According to SOGGA11, LiBa2AgP2 (P-6m2) has a mean electron mass of 0.57 electron masses. According to MACE-MPA-0 (machine-learned potential), MnPd5Si (P4/mmm) (+3.6% biaxial (001) strain at constant perpendicular cell length) has an energy relative to the unstrained cell of 37.04 meV/atom and a mean in-plane stress, positive in tension of 9.768 GPa. At the r2SCAN level, AgInSeTe (P2/m) shows a density of states within about 0.2 eV of the Fermi level of 0.079 states/eV per atom. At the MACE-MPA-0 (machine-learned potential) level, Ag2CoCu3 (P3m1) (remark: without LO-TO splitting) shows a top optical phonon of 210 cm⁻¹.